r²SCAN run on lithium thioantimonate (I4̄2m) finished: ΔE_f = -1.01 eV per atom
r2SCAN+D3(BJ)-ATM run on In₄NP₃ (R3m) finished: ΔE_f = -0.17 eV per atom
MACE-MPA-0 (machine-learned potential) run on LiBaP (P6₃/mmc) finished: ΔE_f = -0.92 eV per atom
r²SCAN run on TaW2Mo (Immm) finished: ΔE_f = -0.12 eV per atom
SevenNet-l3i5 (machine-learned potential) run on Mg₄CdZnO₆ (Pm) finished: ΔE_f = -2.09 eV per atom
r²SCAN run on LiHF (C2/m) finished: ΔE_f = -2.06 eV per atom
GGA-PBEsol run on FeCo₅Ge₂ (I4/mmm) finished: ΔE_f = -0.10 eV per atom
LDA run on InAl₄P₄Sb (R3m) finished: ΔE_f = -0.43 eV per atom
MACE-MPA-0 (machine-learned potential) run on TaVGe2Si2 (C2/m) finished: ΔE_f = -0.25 eV per atom
SevenNet-0 (machine-learned potential) run on Cu₂CdGeS₃Se (Cm) finished: ΔE_f = -0.39 eV per atom
LDA run on PbB2ZrSO5 (P1) finished: ΔE_f = -2.41 eV per atom
r²SCAN run on LaYGa₂ (Amm2) finished: ΔE_f = -0.72 eV per atom